Simulation summary

The band of the symmetric C-H stretch of CH3 bonded to O (3 modes per cell) at the reacting site before the step O-Hf(OMe)3* + H2S → O-Hf(OMe)2(SH)* + MeOH (earlier: Hf(OMe)4 monomer binds at O-H and loses OMe as MeOH) on hydroxylated (101) face of α-cristobalite SiO₂ with 4.9 OH nm⁻² present as single silanols (lateral cell size 1.6 nm²) was studied in PBEsol, where its average length of the stretching bonds equals 1.106 Å. Within PBEsol, the band of the Ga-O stretch of O bonded to Ga and Hf (mixed with the Hf-O stretch of O bonded to Ga and Hf; one mode per cell) at the reacting site after the step O-H* + HfCl4 → O-HfCl3* + HCl on amorphous InGaZnO₄ surface model (OH coverage = 6.9 nm⁻²) (lateral cell size 1.2 nm²) (remark: one small patch, and a learned potential made the glass; the product may have lower forms) is found to have an average length of the stretching bonds of 1.837 Å. Within r²SCAN+rVV10, the band of the symmetric Ru-C stretch of CH2 bonded to C and two Ru (one mode per cell) at the reacting site after the step Et* → CH2=CH2* + H* (earlier: Et is adsorbed alone) on clean (0001) surface of ruthenium (lateral cell size 1.0 nm²) (remark: the product may have lower forms) is found to have an average length of the stretching bonds of 2.209 Å, a longitudinal interatomic force constant (Cartesian IFC) of the bond of 4.0 eV/Å² and a fraction of the band's vibrational character from the assigned motion of 72 %. Within PBEsol, the band of the C-C stretch of CH bonded to two C and Hf (the lower in wavenumber of 2 such; 2 modes per cell) at the reacting site after the step O-H* + HfCp2Cl2 → O-Hf(C5H5)2Cl* + HCl on hydroxylated m-HfO₂(1̄11) (2.3 terminal OH and 2.3 μ-OH per nm²) (lateral cell size 1.3 nm²) (remark: the product may have lower forms) is found to have an average length of the stretching bonds of 1.418 Å. The band of the antisymmetric N-H stretch of NH2 bonded to Si (one mode per cell) at the reacting site after the step N-H* + Hf(NEtMe)4 → N-Hf(NEtMe)3* + HNEtMe on β-Si3N4(0001) with 6.0 NH2 and 6.0 NH per nm² (1.5 nm² cell) was studied in rev-vdW-DF2 (remark: the product may have lower forms), where its average length of the stretching bonds equals 1.023 Å. Within PBEsol, the band of the symmetric Si-H stretch of SiH2 bonded to Cl and Ge (one mode per cell) at the reacting site after the step SiH3Cl(g) → SiH2Cl* + H* (at neighbouring atoms of two dimers in one row (bare Si and bare Ge)) on bare Si(001) slab with the (2×1) reconstruction (lateral cell size 2.4 nm²) (remark: the product may have lower forms) is found to have an average length of the stretching bonds of 1.497 Å. The band of the antisymmetric C-H stretch of CH3 bonded to three Mo (the higher in wavenumber of 2 such; one mode per cell) at the reacting site after the step AlMe3 → AlMe2* + Me* on clean (110) surface of molybdenum (lateral cell size 1.1 nm²) was studied in rev-vdW-DF2 (remark: the product may have lower forms), where its average length of the stretching bonds equals 1.123 Å.